Relaxed structures from a DFT study of Cu(acac)2 adsorbed on Al/Cu-terminated η2-CuAl(001) (axes b < c < a)

They can include metastable forms and reference structures, such as a clean host or a free molecule. Learned potentials proposed many of the starting structures, and made any amorphous part.

A slab (Al72C10Cu67H14O4), relaxed in rev-vdW-DF2 with the first 96 atoms held:
167
Lattice="12.7364 0 0 -3.9308 11.6078 0 0 0 30" pbc="T T F"
Al 2.988 1.012 6
Al 9.356 1.012 6
Cu 0.957 2.48 6.026
Cu 7.325 2.48 6.026
Al 1.677 4.881 6
Al 8.045 4.881 6
Cu -0.354 6.35 6.026
Cu 6.015 6.35 6.026
Al 0.367 8.75 6
Al 6.735 8.75 6
Cu -1.664 10.219 6.026
Cu 4.704 10.219 6.026
Al 0.236 0.08 6.053
Al 6.604 0.08 6.053
Al -1.074 3.949 6.053
Al 5.294 3.949 6.053
Al -2.385 7.819 6.053
Al 3.984 7.819 6.053
Cu 3.058 3.192 7.314
Cu 9.426 3.192 7.314
Cu 1.748 7.061 7.314
Cu 8.116 7.061 7.314
Cu 0.438 10.931 7.314
Cu 6.806 10.931 7.314
Cu 5.284 1.789 7.399
Cu 11.652 1.789 7.399
Cu 3.973 5.659 7.399
Cu 10.341 5.659 7.399
Cu 2.663 9.528 7.399
Cu 9.031 9.528 7.399
Al 0.909 2.464 8.638
Al 7.277 2.464 8.638
Al -0.401 6.334 8.638
Al 5.967 6.334 8.638
Al -1.711 10.203 8.638
Al 4.657 10.203 8.638
Al 3.487 1.181 8.86
Al 9.855 1.181 8.86
Al 2.177 5.05 8.86
Al 8.545 5.05 8.86
Al 0.866 8.919 8.86
Al 7.235 8.919 8.86
Al 4.754 3.767 9.083
Al 11.123 3.767 9.083
Al 3.444 7.636 9.083
Al 9.812 7.636 9.083
Al 2.134 11.505 9.083
Al 8.502 11.505 9.083
Cu 1.69 0.572 10.321
Cu 8.059 0.572 10.321
Cu 0.38 4.442 10.321
Cu 6.748 4.442 10.321
Cu -0.93 8.311 10.321
Cu 5.438 8.311 10.321
Cu 2.605 3.039 10.406
Cu 8.974 3.039 10.406
Cu 1.295 6.908 10.406
Cu 7.663 6.908 10.406
Cu -0.015 10.777 10.406
Cu 6.353 10.777 10.406
Al 3.986 1.35 11.72
Al 10.354 1.35 11.72
Al 0.37 2.282 11.668
Al 6.738 2.282 11.668
Cu 4.707 3.75 11.694
Cu 11.075 3.75 11.694
Al 2.676 5.219 11.72
Al 9.044 5.219 11.72
Al -0.941 6.151 11.668
Al 5.427 6.151 11.668
Cu 3.397 7.62 11.694
Cu 9.765 7.62 11.694
Al 1.366 9.088 11.72
Al 7.734 9.088 11.72
Al -2.251 10.02 11.668
Al 4.117 10.02 11.668
Cu 2.086 11.489 11.694
Cu 8.455 11.489 11.694
Cu 1.75 0.593 12.982
Cu 8.119 0.593 12.982
Cu 0.44 4.462 12.982
Cu 6.808 4.462 12.982
Cu -0.87 8.331 12.982
Cu 5.498 8.331 12.982
Cu 2.666 3.059 13.067
Cu 9.034 3.059 13.067
Cu 1.355 6.928 13.067
Cu 7.723 6.928 13.067
Cu 0.045 10.798 13.067
Cu 6.413 10.798 13.067
Al 4.659 3.734 14.305
Al 11.028 3.734 14.305
Al 3.349 7.604 14.305
Al 9.717 7.604 14.305
Al 2.039 11.473 14.305
Al 8.407 11.473 14.305
Al 7.225 2.449 14.546
Al -0.478 6.303 14.533
Al 5.915 6.316 14.544
Al 4.604 10.181 14.534
Al 0.88 2.428 14.599
Al -1.775 10.215 14.556
Al 7.197 8.908 14.69
Al 3.442 1.142 14.768
Al 9.805 1.164 14.775
Al 8.496 5.034 14.784
Al 2.116 5.058 14.752
Al 0.822 8.885 14.758
Cu 9.165 9.573 16.004
Cu 11.821 1.798 16.111
Cu 5.447 1.853 16.079
Cu -0.082 4.275 16.148
Cu 4.131 5.703 16.059
Cu 10.485 5.769 16.127
Cu 4.958 8.139 16.14
Cu -1.381 8.169 16.114
Cu 2.829 9.581 16.058
Cu 7.606 0.421 16.158
Cu 6.293 4.291 16.175
Cu 1.21 0.425 16.257
Al 10.377 3.515 17.131
Cu 7.074 8.848 17.129
Al 3.966 3.517 17.163
Al 2.702 7.377 17.15
Al 1.405 11.245 17.157
Cu 3.366 1.149 17.265
Cu 9.727 1.116 17.293
Al 7.734 2.623 17.308
Cu 2.019 5.005 17.261
Cu 8.417 5.042 17.308
Al 0.033 6.488 17.272
Al 6.453 6.499 17.282
Cu 0.739 8.864 17.276
Al -1.252 10.302 17.322
Al 5.138 10.355 17.257
Al 1.239 2.65 17.521
Al 9.202 7.518 17.476
Al 7.86 11.209 17.453
Cu 1.685 0.3 18.827
O 9.527 8.134 19.174
O 8.432 10.848 19.182
O 0.807 2.228 19.282
H 0.604 4.81 19.942
H -0.974 4.032 20.086
H 10.127 0.017 20.35
C 7.963 10.443 20.328
C 9.014 8.133 20.357
C 0.69 2.749 20.479
C 0.027 4.086 20.548
H 8.765 6.033 20.584
O 2.079 0.067 20.753
C 8.286 9.207 20.904
C 7.036 11.388 21.028
C 9.206 6.874 21.148
H 11.488 0.731 21.224
H 10.285 6.662 21.233
C 1.133 2.102 21.622
H -0.061 4.453 21.578
C 1.787 0.834 21.714
H 7.882 9.037 21.902
H 6.646 10.982 21.969
H 8.76 6.92 22.149
H 0.961 2.624 22.562
H 3.214 0.032 23.092
C 2.155 0.326 23.089
H -2.362 11.025 23.297
H 1.973 1.061 23.883

A slab (Al72C10Cu67H14O4), relaxed in rev-vdW-DF2 with the first 96 atoms held:
167
Lattice="12.7364 0 0 -3.9308 11.6078 0 0 0 30" pbc="T T F"
Al 2.988 1.012 6
Al 9.356 1.012 6
Cu 0.957 2.48 6.026
Cu 7.325 2.48 6.026
Al 1.677 4.881 6
Al 8.045 4.881 6
Cu -0.354 6.35 6.026
Cu 6.015 6.35 6.026
Al 0.367 8.75 6
Al 6.735 8.75 6
Cu -1.664 10.219 6.026
Cu 4.704 10.219 6.026
Al 0.236 0.08 6.053
Al 6.604 0.08 6.053
Al -1.074 3.949 6.053
Al 5.294 3.949 6.053
Al -2.385 7.819 6.053
Al 3.984 7.819 6.053
Cu 3.058 3.192 7.314
Cu 9.426 3.192 7.314
Cu 1.748 7.061 7.314
Cu 8.116 7.061 7.314
Cu 0.438 10.931 7.314
Cu 6.806 10.931 7.314
Cu 5.284 1.789 7.399
Cu 11.652 1.789 7.399
Cu 3.973 5.659 7.399
Cu 10.341 5.659 7.399
Cu 2.663 9.528 7.399
Cu 9.031 9.528 7.399
Al 0.909 2.464 8.638
Al 7.277 2.464 8.638
Al -0.401 6.334 8.638
Al 5.967 6.334 8.638
Al -1.711 10.203 8.638
Al 4.657 10.203 8.638
Al 3.487 1.181 8.86
Al 9.855 1.181 8.86
Al 2.177 5.05 8.86
Al 8.545 5.05 8.86
Al 0.866 8.919 8.86
Al 7.235 8.919 8.86
Al 4.754 3.767 9.083
Al 11.123 3.767 9.083
Al 3.444 7.636 9.083
Al 9.812 7.636 9.083
Al 2.134 11.505 9.083
Al 8.502 11.505 9.083
Cu 1.69 0.572 10.321
Cu 8.059 0.572 10.321
Cu 0.38 4.442 10.321
Cu 6.748 4.442 10.321
Cu -0.93 8.311 10.321
Cu 5.438 8.311 10.321
Cu 2.605 3.039 10.406
Cu 8.974 3.039 10.406
Cu 1.295 6.908 10.406
Cu 7.663 6.908 10.406
Cu -0.015 10.777 10.406
Cu 6.353 10.777 10.406
Al 3.986 1.35 11.72
Al 10.354 1.35 11.72
Al 0.37 2.282 11.668
Al 6.738 2.282 11.668
Cu 4.707 3.75 11.694
Cu 11.075 3.75 11.694
Al 2.676 5.219 11.72
Al 9.044 5.219 11.72
Al -0.941 6.151 11.668
Al 5.427 6.151 11.668
Cu 3.397 7.62 11.694
Cu 9.765 7.62 11.694
Al 1.366 9.088 11.72
Al 7.734 9.088 11.72
Al -2.251 10.02 11.668
Al 4.117 10.02 11.668
Cu 2.086 11.489 11.694
Cu 8.455 11.489 11.694
Cu 1.75 0.593 12.982
Cu 8.119 0.593 12.982
Cu 0.44 4.462 12.982
Cu 6.808 4.462 12.982
Cu -0.87 8.331 12.982
Cu 5.498 8.331 12.982
Cu 2.666 3.059 13.067
Cu 9.034 3.059 13.067
Cu 1.355 6.928 13.067
Cu 7.723 6.928 13.067
Cu 0.045 10.798 13.067
Cu 6.413 10.798 13.067
Al 4.659 3.734 14.305
Al 11.028 3.734 14.305
Al 3.349 7.604 14.305
Al 9.717 7.604 14.305
Al 2.039 11.473 14.305
Al 8.407 11.473 14.305
Al 0.843 2.437 14.542
Al 7.221 2.451 14.549
Al -1.764 10.182 14.548
Al 4.601 10.172 14.545
Al -0.428 6.327 14.593
Al 5.944 6.328 14.594
Al 8.521 5.02 14.718
Al 0.812 8.925 14.747
Al 7.169 8.929 14.748
Al 3.422 1.164 14.778
Al 9.801 1.162 14.753
Al 2.142 5.005 14.751
Cu 7.585 0.401 16.145
Cu 5.436 1.837 16.07
Cu 11.792 1.859 16.087
Cu -0.066 4.298 16.128
Cu 4.13 5.708 16.065
Cu 10.525 5.664 16.103
Cu 2.817 9.57 16.063
Cu 9.185 9.582 16.059
Cu 1.22 0.414 16.174
Cu 6.26 4.295 16.183
Cu -1.394 8.127 16.173
Cu 4.965 8.109 16.193
Al 8.936 7.355 17.039
Al 2.65 7.36 17.144
Al 1.367 11.239 17.142
Al 7.728 11.236 17.131
Al 4.004 3.512 17.166
Cu 8.366 4.933 17.175
Cu 0.703 8.863 17.247
Cu 7.051 8.858 17.245
Cu 3.328 1.123 17.296
Cu 9.683 1.095 17.251
Al 1.338 2.623 17.302
Al 7.72 2.595 17.299
Cu 2.016 4.995 17.261
Al -1.296 10.327 17.319
Al 5.059 10.316 17.315
Al 10.45 3.467 17.433
Al -0.025 6.462 17.532
Al 6.319 6.417 17.586
Cu 10.111 5.896 18.602
O 10.944 3.859 19.159
O -0.604 6.337 19.287
O 5.903 6.304 19.338
H 11.939 1.484 19.848
O 8.784 6.319 20.019
H 4.048 8.105 19.999
H -2.676 8.698 20.039
C -1.051 3.571 20.192
C 5.934 7.167 20.318
C -0.104 5.869 20.418
H 1.536 7.212 20.558
C 8.44 7.411 20.564
C 11.638 2.158 20.672
C -0.285 4.554 20.84
C 4.58 7.581 20.816
C 7.082 7.742 20.848
H 10.6 1.884 20.925
C 9.523 8.388 20.953
H 3.993 6.68 21.051
C 0.708 6.852 21.194
H 0.099 7.739 21.433
H -0.447 1.99 21.537
H 9.134 9.283 21.454
H -2.48 7.886 21.603
H 6.923 8.56 21.552
H 4.627 8.236 21.694
H 0.216 4.259 21.762
H 1.113 6.425 22.119

A slab (Al72C10Cu67H14O4), relaxed in rev-vdW-DF2 with the first 96 atoms held:
167
Lattice="12.7364 0 0 -3.9308 11.6078 0 0 0 30" pbc="T T F"
Al 2.988 1.012 6
Al 9.356 1.012 6
Cu 0.957 2.48 6.026
Cu 7.325 2.48 6.026
Al 1.677 4.881 6
Al 8.045 4.881 6
Cu -0.354 6.35 6.026
Cu 6.015 6.35 6.026
Al 0.367 8.75 6
Al 6.735 8.75 6
Cu -1.664 10.219 6.026
Cu 4.704 10.219 6.026
Al 0.236 0.08 6.053
Al 6.604 0.08 6.053
Al -1.074 3.949 6.053
Al 5.294 3.949 6.053
Al -2.385 7.819 6.053
Al 3.984 7.819 6.053
Cu 3.058 3.192 7.314
Cu 9.426 3.192 7.314
Cu 1.748 7.061 7.314
Cu 8.116 7.061 7.314
Cu 0.438 10.931 7.314
Cu 6.806 10.931 7.314
Cu 5.284 1.789 7.399
Cu 11.652 1.789 7.399
Cu 3.973 5.659 7.399
Cu 10.341 5.659 7.399
Cu 2.663 9.528 7.399
Cu 9.031 9.528 7.399
Al 0.909 2.464 8.638
Al 7.277 2.464 8.638
Al -0.401 6.334 8.638
Al 5.967 6.334 8.638
Al -1.711 10.203 8.638
Al 4.657 10.203 8.638
Al 3.487 1.181 8.86
Al 9.855 1.181 8.86
Al 2.177 5.05 8.86
Al 8.545 5.05 8.86
Al 0.866 8.919 8.86
Al 7.235 8.919 8.86
Al 4.754 3.767 9.083
Al 11.123 3.767 9.083
Al 3.444 7.636 9.083
Al 9.812 7.636 9.083
Al 2.134 11.505 9.083
Al 8.502 11.505 9.083
Cu 1.69 0.572 10.321
Cu 8.059 0.572 10.321
Cu 0.38 4.442 10.321
Cu 6.748 4.442 10.321
Cu -0.93 8.311 10.321
Cu 5.438 8.311 10.321
Cu 2.605 3.039 10.406
Cu 8.974 3.039 10.406
Cu 1.295 6.908 10.406
Cu 7.663 6.908 10.406
Cu -0.015 10.777 10.406
Cu 6.353 10.777 10.406
Al 3.986 1.35 11.72
Al 10.354 1.35 11.72
Al 0.37 2.282 11.668
Al 6.738 2.282 11.668
Cu 4.707 3.75 11.694
Cu 11.075 3.75 11.694
Al 2.676 5.219 11.72
Al 9.044 5.219 11.72
Al -0.941 6.151 11.668
Al 5.427 6.151 11.668
Cu 3.397 7.62 11.694
Cu 9.765 7.62 11.694
Al 1.366 9.088 11.72
Al 7.734 9.088 11.72
Al -2.251 10.02 11.668
Al 4.117 10.02 11.668
Cu 2.086 11.489 11.694
Cu 8.455 11.489 11.694
Cu 1.75 0.593 12.982
Cu 8.119 0.593 12.982
Cu 0.44 4.462 12.982
Cu 6.808 4.462 12.982
Cu -0.87 8.331 12.982
Cu 5.498 8.331 12.982
Cu 2.666 3.059 13.067
Cu 9.034 3.059 13.067
Cu 1.355 6.928 13.067
Cu 7.723 6.928 13.067
Cu 0.045 10.798 13.067
Cu 6.413 10.798 13.067
Al 4.659 3.734 14.305
Al 11.028 3.734 14.305
Al 3.349 7.604 14.305
Al 9.717 7.604 14.305
Al 2.039 11.473 14.305
Al 8.407 11.473 14.305
Al 0.843 2.438 14.543
Al 7.221 2.451 14.549
Al -1.764 10.181 14.548
Al 4.6 10.172 14.544
Al -0.428 6.327 14.593
Al 5.944 6.328 14.594
Al 8.52 5.02 14.718
Al 0.812 8.925 14.747
Al 7.169 8.929 14.747
Al 3.422 1.163 14.778
Al 9.801 1.162 14.753
Al 2.143 5.006 14.75
Cu 7.585 0.401 16.145
Cu 5.435 1.837 16.07
Cu 11.792 1.859 16.088
Cu -0.066 4.298 16.128
Cu 4.13 5.708 16.065
Cu 10.524 5.663 16.102
Cu 2.816 9.57 16.063
Cu 9.185 9.583 16.059
Cu 1.22 0.415 16.173
Cu 6.259 4.295 16.184
Cu -1.395 8.125 16.176
Cu 4.965 8.11 16.193
Al 8.934 7.354 17.035
Al 2.65 7.36 17.144
Al 1.367 11.239 17.142
Al 7.728 11.237 17.131
Al 4.003 3.511 17.166
Cu 8.365 4.933 17.175
Cu 0.703 8.863 17.248
Cu 7.05 8.86 17.244
Cu 3.327 1.123 17.296
Cu 9.682 1.095 17.251
Al 1.336 2.623 17.305
Al 7.719 2.594 17.299
Cu 2.017 4.994 17.259
Al -1.296 10.327 17.318
Al 5.059 10.317 17.314
Al 10.447 3.467 17.432
Al -0.023 6.461 17.533
Al 6.318 6.418 17.587
Cu 10.112 5.898 18.598
O 10.932 3.857 19.16
O -0.599 6.322 19.288
O 5.91 6.319 19.343
H 11.873 1.473 19.881
O 8.793 6.337 20.017
H 4.061 8.134 19.98
H -2.681 8.734 19.996
C -1.08 3.567 20.204
C 5.945 7.196 20.31
C -0.102 5.852 20.418
H 1.567 7.16 20.545
C 8.453 7.437 20.548
C 11.58 2.16 20.697
C -0.304 4.544 20.849
C 4.594 7.622 20.804
C 7.095 7.775 20.83
H 10.536 1.907 20.945
C 9.537 8.418 20.92
H 4.005 6.728 21.057
C 0.731 6.825 21.185
H 0.142 7.728 21.415
H 9.153 9.311 21.429
H 6.94 8.602 21.524
H -0.514 1.987 21.568
H -2.45 7.92 21.554
H 4.645 8.292 21.671
H 0.189 4.248 21.776
H 1.128 6.398 22.114

A slab (Al72C10Cu67H14O4), relaxed in rev-vdW-DF2 with the first 96 atoms held:
167
Lattice="12.7364 0 0 -3.9308 11.6078 0 0 0 30" pbc="T T F"
Al 2.988 1.012 6
Al 9.356 1.012 6
Cu 0.957 2.48 6.026
Cu 7.325 2.48 6.026
Al 1.677 4.881 6
Al 8.045 4.881 6
Cu -0.354 6.35 6.026
Cu 6.015 6.35 6.026
Al 0.367 8.75 6
Al 6.735 8.75 6
Cu -1.664 10.219 6.026
Cu 4.704 10.219 6.026
Al 0.236 0.08 6.053
Al 6.604 0.08 6.053
Al -1.074 3.949 6.053
Al 5.294 3.949 6.053
Al -2.385 7.819 6.053
Al 3.984 7.819 6.053
Cu 3.058 3.192 7.314
Cu 9.426 3.192 7.314
Cu 1.748 7.061 7.314
Cu 8.116 7.061 7.314
Cu 0.438 10.931 7.314
Cu 6.806 10.931 7.314
Cu 5.284 1.789 7.399
Cu 11.652 1.789 7.399
Cu 3.973 5.659 7.399
Cu 10.341 5.659 7.399
Cu 2.663 9.528 7.399
Cu 9.031 9.528 7.399
Al 0.909 2.464 8.638
Al 7.277 2.464 8.638
Al -0.401 6.334 8.638
Al 5.967 6.334 8.638
Al -1.711 10.203 8.638
Al 4.657 10.203 8.638
Al 3.487 1.181 8.86
Al 9.855 1.181 8.86
Al 2.177 5.05 8.86
Al 8.545 5.05 8.86
Al 0.866 8.919 8.86
Al 7.235 8.919 8.86
Al 4.754 3.767 9.083
Al 11.123 3.767 9.083
Al 3.444 7.636 9.083
Al 9.812 7.636 9.083
Al 2.134 11.505 9.083
Al 8.502 11.505 9.083
Cu 1.69 0.572 10.321
Cu 8.059 0.572 10.321
Cu 0.38 4.442 10.321
Cu 6.748 4.442 10.321
Cu -0.93 8.311 10.321
Cu 5.438 8.311 10.321
Cu 2.605 3.039 10.406
Cu 8.974 3.039 10.406
Cu 1.295 6.908 10.406
Cu 7.663 6.908 10.406
Cu -0.015 10.777 10.406
Cu 6.353 10.777 10.406
Al 3.986 1.35 11.72
Al 10.354 1.35 11.72
Al 0.37 2.282 11.668
Al 6.738 2.282 11.668
Cu 4.707 3.75 11.694
Cu 11.075 3.75 11.694
Al 2.676 5.219 11.72
Al 9.044 5.219 11.72
Al -0.941 6.151 11.668
Al 5.427 6.151 11.668
Cu 3.397 7.62 11.694
Cu 9.765 7.62 11.694
Al 1.366 9.088 11.72
Al 7.734 9.088 11.72
Al -2.251 10.02 11.668
Al 4.117 10.02 11.668
Cu 2.086 11.489 11.694
Cu 8.455 11.489 11.694
Cu 1.75 0.593 12.982
Cu 8.119 0.593 12.982
Cu 0.44 4.462 12.982
Cu 6.808 4.462 12.982
Cu -0.87 8.331 12.982
Cu 5.498 8.331 12.982
Cu 2.666 3.059 13.067
Cu 9.034 3.059 13.067
Cu 1.355 6.928 13.067
Cu 7.723 6.928 13.067
Cu 0.045 10.798 13.067
Cu 6.413 10.798 13.067
Al 4.659 3.734 14.305
Al 11.028 3.734 14.305
Al 3.349 7.604 14.305
Al 9.717 7.604 14.305
Al 2.039 11.473 14.305
Al 8.407 11.473 14.305
Al -0.455 6.315 14.54
Al 5.902 6.304 14.526
Al -1.774 10.182 14.531
Al 0.846 2.441 14.55
Al 7.272 2.421 14.621
Al 4.618 10.228 14.612
Al 3.429 1.162 14.748
Al 8.494 5.062 14.738
Al 7.201 8.877 14.742
Al 9.804 1.161 14.766
Al 2.114 5.025 14.779
Al 0.814 8.905 14.761
Cu 5.431 1.801 16.051
Cu 11.795 1.842 16.087
Cu 6.297 4.268 16.129
Cu 4.131 5.705 16.076
Cu 10.505 5.711 16.058
Cu -1.387 8.158 16.147
Cu 4.979 8.157 16.115
Cu 2.797 9.617 16.088
Cu 9.193 9.581 16.062
Cu 1.206 0.409 16.166
Cu -0.093 4.281 16.174
Cu 7.578 0.406 16.289
Al 3.994 3.489 17.123
Al 2.671 7.386 17.102
Al 9.073 7.381 17.144
Al 7.7 11.22 17.149
Cu 3.319 1.133 17.242
Al 10.32 3.508 17.158
Cu 8.395 5.007 17.235
Cu 7.093 8.848 17.243
Cu 9.707 1.135 17.276
Al 1.321 2.603 17.322
Cu 2.021 4.995 17.299
Al 0.017 6.48 17.315
Al 6.404 6.473 17.268
Cu 0.714 8.872 17.27
Al -1.23 10.369 17.258
Al 5.029 10.199 17.541
Al 1.463 11.291 17.49
Al 7.572 2.665 17.573
Cu 8 0.537 18.847
O 6.764 2.649 19.207
O 5.851 0.012 19.261
O 4.452 9.986 19.271
H 5.217 7.537 19.928
H 3.448 7.597 19.945
C 5.198 0.427 20.323
C 6.093 2.766 20.294
H 5.964 4.895 20.304
H -0.337 10.639 20.277
C 4.351 7.944 20.48
C 4.411 9.439 20.453
O 8.455 0.823 20.78
C 5.298 1.726 20.817
C 6.213 4.08 21.005
C 0.419 11.006 20.996
H 7.263 4.233 21.302
H 1.04 10.136 21.265
H 4.34 7.544 21.501
C 4.417 10.184 21.623
H 4.745 1.946 21.73
C 4.492 11.606 21.735
H 5.567 4.141 21.889
H -0.086 11.394 21.889
H 4.374 9.621 22.554
C 8.447 0.598 23.124
H 9.287 1.304 23.196
H 7.523 1.179 23.273
H 4.598 11.454 23.917

A slab (Al72C10Cu67H14O4), relaxed in rev-vdW-DF2 with the first 96 atoms held:
167
Lattice="12.7364 0 0 -3.9308 11.6078 0 0 0 30" pbc="T T F"
Al 2.988 1.012 6
Al 9.356 1.012 6
Cu 0.957 2.48 6.026
Cu 7.325 2.48 6.026
Al 1.677 4.881 6
Al 8.045 4.881 6
Cu -0.354 6.35 6.026
Cu 6.015 6.35 6.026
Al 0.367 8.75 6
Al 6.735 8.75 6
Cu -1.664 10.219 6.026
Cu 4.704 10.219 6.026
Al 0.236 0.08 6.053
Al 6.604 0.08 6.053
Al -1.074 3.949 6.053
Al 5.294 3.949 6.053
Al -2.385 7.819 6.053
Al 3.984 7.819 6.053
Cu 3.058 3.192 7.314
Cu 9.426 3.192 7.314
Cu 1.748 7.061 7.314
Cu 8.116 7.061 7.314
Cu 0.438 10.931 7.314
Cu 6.806 10.931 7.314
Cu 5.284 1.789 7.399
Cu 11.652 1.789 7.399
Cu 3.973 5.659 7.399
Cu 10.341 5.659 7.399
Cu 2.663 9.528 7.399
Cu 9.031 9.528 7.399
Al 0.909 2.464 8.638
Al 7.277 2.464 8.638
Al -0.401 6.334 8.638
Al 5.967 6.334 8.638
Al -1.711 10.203 8.638
Al 4.657 10.203 8.638
Al 3.487 1.181 8.86
Al 9.855 1.181 8.86
Al 2.177 5.05 8.86
Al 8.545 5.05 8.86
Al 0.866 8.919 8.86
Al 7.235 8.919 8.86
Al 4.754 3.767 9.083
Al 11.123 3.767 9.083
Al 3.444 7.636 9.083
Al 9.812 7.636 9.083
Al 2.134 11.505 9.083
Al 8.502 11.505 9.083
Cu 1.69 0.572 10.321
Cu 8.059 0.572 10.321
Cu 0.38 4.442 10.321
Cu 6.748 4.442 10.321
Cu -0.93 8.311 10.321
Cu 5.438 8.311 10.321
Cu 2.605 3.039 10.406
Cu 8.974 3.039 10.406
Cu 1.295 6.908 10.406
Cu 7.663 6.908 10.406
Cu -0.015 10.777 10.406
Cu 6.353 10.777 10.406
Al 3.986 1.35 11.72
Al 10.354 1.35 11.72
Al 0.37 2.282 11.668
Al 6.738 2.282 11.668
Cu 4.707 3.75 11.694
Cu 11.075 3.75 11.694
Al 2.676 5.219 11.72
Al 9.044 5.219 11.72
Al -0.941 6.151 11.668
Al 5.427 6.151 11.668
Cu 3.397 7.62 11.694
Cu 9.765 7.62 11.694
Al 1.366 9.088 11.72
Al 7.734 9.088 11.72
Al -2.251 10.02 11.668
Al 4.117 10.02 11.668
Cu 2.086 11.489 11.694
Cu 8.455 11.489 11.694
Cu 1.75 0.593 12.982
Cu 8.119 0.593 12.982
Cu 0.44 4.462 12.982
Cu 6.808 4.462 12.982
Cu -0.87 8.331 12.982
Cu 5.498 8.331 12.982
Cu 2.666 3.059 13.067
Cu 9.034 3.059 13.067
Cu 1.355 6.928 13.067
Cu 7.723 6.928 13.067
Cu 0.045 10.798 13.067
Cu 6.413 10.798 13.067
Al 4.659 3.734 14.305
Al 11.028 3.734 14.305
Al 3.349 7.604 14.305
Al 9.717 7.604 14.305
Al 2.039 11.473 14.305
Al 8.407 11.473 14.305
Al 7.225 2.449 14.546
Al -0.478 6.303 14.533
Al 5.915 6.316 14.544
Al 4.605 10.181 14.534
Al 0.88 2.429 14.599
Al -1.775 10.214 14.555
Al 7.197 8.907 14.69
Al 3.443 1.142 14.767
Al 9.805 1.164 14.775
Al 8.496 5.034 14.784
Al 2.116 5.058 14.752
Al 0.822 8.886 14.758
Cu 9.165 9.573 16.003
Cu 11.821 1.798 16.112
Cu 5.448 1.853 16.079
Cu -0.081 4.275 16.148
Cu 4.132 5.704 16.059
Cu 10.485 5.769 16.127
Cu 4.959 8.139 16.14
Cu -1.38 8.169 16.113
Cu 2.83 9.581 16.057
Cu 7.607 0.421 16.158
Cu 6.294 4.291 16.176
Cu 1.211 0.426 16.256
Al 10.378 3.516 17.133
Cu 7.075 8.848 17.13
Al 3.967 3.517 17.163
Al 2.703 7.377 17.151
Al 1.406 11.245 17.157
Cu 3.367 1.149 17.265
Cu 9.729 1.116 17.294
Al 7.735 2.624 17.308
Cu 2.02 5.005 17.26
Cu 8.418 5.042 17.309
Al 0.034 6.489 17.271
Al 6.454 6.5 17.282
Cu 0.74 8.864 17.276
Al -1.25 10.302 17.32
Al 5.138 10.356 17.258
Al 1.24 2.65 17.52
Al 9.203 7.519 17.477
Al 7.861 11.21 17.454
Cu 1.687 0.301 18.825
O 9.536 8.134 19.172
O 8.441 10.848 19.18
O 0.812 2.229 19.284
H 0.635 4.816 19.939
H -0.946 4.047 20.1
C 7.981 10.447 20.331
H 10.145 0.022 20.361
C 9.042 8.143 20.363
C 0.713 2.755 20.48
C 0.06 4.097 20.553
H 8.824 6.041 20.617
O 2.095 0.068 20.749
C 8.315 9.216 20.912
C 7.058 11.394 21.034
H 11.512 0.737 21.226
H 10.344 6.699 21.237
C 9.262 6.894 21.166
C 1.169 2.111 21.62
H -0.016 4.467 21.582
C 1.819 0.841 21.709
H 7.923 9.051 21.916
H 6.673 10.99 21.978
H 8.83 6.947 22.172
H 1.012 2.639 22.56
H 3.263 0.043 23.072
C 2.205 0.339 23.082
H -2.31 11.039 23.302
H 2.035 1.077 23.875
